{"formula": "(102)-oriented BaZn2Sb2 surface", "sg": "Pnma, no. 62", "xc": "r²SCAN", "remark": "perhaps lowered by a distortion", "surface energy σ [J m⁻²]": 0.50}
{"formula": "Y3VO6", "sg": "R-3", "case": "(21-34) surface", "xc": "r²SCAN", "surface energy σ [J m⁻²]": 1.30}
{"formula": "(001)-oriented GePSe surface", "sg": "Pnna, no. 52", "xc": "r2SCAN+rVV10", "surface energy σ [J m⁻²]": 0.15}
{"formula": "(112)-oriented NdRhGe3 surface", "sg": "I4mm, no. 107", "xc": "r²SCAN", "surface energy σ [J m⁻²]": 1.03}
{"formula": "(001)-oriented Pd2Ge surface", "sg": "Pnma, no. 62", "xc": "r²SCAN", "surface energy σ [J m⁻²]": 1.32}
{"formula": "(311)-oriented Heusler Co2MnSn surface", "xc": "r²SCAN", "surface energy σ [J m⁻²]": 1.72}
{"formula": "BiGaTeO6", "sg": "P312", "case": "(11-22) surface", "xc": "r²SCAN", "surface energy σ [J m⁻²]": 0.93}
{"formula": "(321)-oriented Hf3Ni3Sb4 surface", "sg": "I-43d, no. 220", "case": "NM calculation", "xc": "r²SCAN", "remark": "perhaps lowered by a distortion", "surface energy σ [J m⁻²]": 1.39}
{"formula": "(10-10)-oriented Ni6ZnSb surface", "sg": "P-6m2, no. 187", "xc": "r²SCAN", "surface energy σ [J m⁻²]": 1.50}
{"formula": "magnesioferrite (magnesium ferrite)", "case": "(100) facet", "xc": "r²SCAN", "surface energy σ [J m⁻²]": 1.06}
{"formula": "(101)-oriented Sr4Zr3TiO12 surface", "sg": "P4/mmm, no. 123", "xc": "r²SCAN", "remark": "perhaps lowered by a distortion", "surface energy σ [J m⁻²]": 1.17}
{"formula": "(11-20)-oriented InAsTe3 surface", "sg": "R3m, no. 160", "xc": "r2SCAN+rVV10", "surface energy σ [J m⁻²]": 0.40}
{"formula": "CaRhBi", "sg": "Pnma", "case": "(101) surface", "xc": "r2SCAN+rVV10", "surface energy σ [J m⁻²]": 0.94}
{"formula": "Sr3Hf2O7", "sg": "Cmc21", "case": "(100) surface", "xc": "r²SCAN", "surface energy σ [J m⁻²]": 0.80}
{"formula": "(100)-oriented Cd2SiS4 surface", "sg": "I-4, no. 82", "xc": "r2SCAN+rVV10", "surface energy σ [J m⁻²]": 0.91}
{"formula": "(102)-oriented Cr2Mn3Ga surface", "sg": "P4/mmm, no. 123", "xc": "r²SCAN", "surface energy σ [J m⁻²]": 1.57}
{"formula": "Mg2C3 (magnesium sesquicarbide)", "sg": "C2/m, no. 12", "case": "(20-1) facet", "xc": "r²SCAN", "surface energy σ [J m⁻²]": 0.89}
{"formula": "(11-20)-oriented Cd3InAlO6 surface", "sg": "R3m, no. 160", "xc": "r²SCAN", "surface energy σ [J m⁻²]": 0.81}
{"formula": "(010)-oriented Ba3Pb2(BO3)3Cl surface", "sg": "C222_1, no. 20", "xc": "r2SCAN+rVV10", "remark": "perhaps lowered by a distortion", "surface energy σ [J m⁻²]": 0.78}
{"formula": "LiCa3Ga3", "sg": "C2/m", "case": "(001) surface", "xc": "PBEsol", "surface energy σ [J m⁻²]": 0.74}
{"formula": "Cu3TaSe4 (copper tantalum selenide)", "sg": "I-42m, no. 121", "case": "(101) facet", "xc": "r2SCAN+rVV10", "remark": "may be polar", "surface energy σ [J m⁻²]": 0.37}
{"formula": "(103)-oriented In2PbSe surface", "sg": "I-42d, no. 122", "xc": "r2SCAN+rVV10", "surface energy σ [J m⁻²]": 0.47}
{"formula": "(201)-oriented Sm3NiSi2 surface", "sg": "Pnma, no. 62", "xc": "r²SCAN", "surface energy σ [J m⁻²]": 1.14}
{"formula": "(110)-oriented La3ZnO surface", "sg": "Imma, no. 74", "xc": "r²SCAN", "surface energy σ [J m⁻²]": 0.93}